| Formula | Case | Theory | Remark | Switching barrier [meV per formula unit] |
|---|---|---|---|---|
| polar orthorhombic (Pca21) HfO2 | (111)-oriented film at -1% biaxial strain, lowest unconstrained polarization-switching path found for 32 formula units | r²SCAN | not checked against measurements | 42.0 |